At the DFT-r2SCAN level, trigonal Au12 Ba2 Ge7(02$\bar{2}$1) (P$\bar{3}$) (remark: perhaps lowered by a distortion) shows a surface energy σ of 0.6 J/m².
At the DFT-r2SCAN level, tetragonal pentavanadium trisilicide(111) shows a surface energy σ of 2.6 J/m².
According to DFT-r2SCAN, monoclinic Al7 As15 Ga8 Pb1 S1(110) (Cm) has a surface energy σ of 0.6 J/m².
According to DFT-r2SCAN, the (0001) surface of PbMg2ZrO6 (R3) has a surface energy σ of 1.1 J/m².
At the r2SCAN+rVV10 level, monoclinic Ag2 Hg1 S3 Sn1 Te1(010) (Cm) shows a surface energy σ of 0.5 J/m².
At the DFT-r2SCAN level, the (010) surface of Tb2CdS4 (Pnma) shows a surface energy σ of 0.7 J/m².
According to r2SCAN+rVV10, tetragonal Cu1 I2 In1(312) (I$\bar{4}$2d) has a surface energy σ of 0.2 J/m².
At the DFT-r2SCAN level, the (100) surface of MnGe16MoSi6O48 (P1) shows a surface energy σ of 1.2 J/m².
According to r2SCAN+rVV10, tetragonal Bi3 O2 Se3(001) (I4/mmm) has a surface energy σ of 0.3 J/m².
At the DFT-r2SCAN level, trigonal C10 N3 O2 Zr14(0001) (P$\bar{3}$m1) shows a surface energy σ of 0.2 J/m².
According to DFT-r2SCAN, tetragonal B2 C2 Sr1(114) (I4/mcm) has a surface energy σ of 1.5 J/m².
According to DFT-r2SCAN, the (011) surface of orthorhombic BaV$_{2}$O$_{6}$ (barium metavanadate) (C222) (remark: may be polar) has a surface energy σ of 0.6 J/m².
At the DFT-r2SCAN level, monoclinic C4 Sc4 Ta1(131) (C2/m) shows a surface energy σ of 1.7 J/m².
According to r2SCAN+rVV10, tetragonal Al1 Ga1 Ge1 P4 Zn1(100) (I$\bar{4}$) has a surface energy σ of 1.3 J/m².
At the DFT-r2SCAN level, orthorhombic Cs1 F1 Ge1 O1(110) (Pna2$_{1}$) shows a surface energy σ of 0.2 J/m².
At the DFT-r2SCAN level, the (30-1) surface of Mg2Si2As3P (C2) shows a surface energy σ of 0.8 J/m².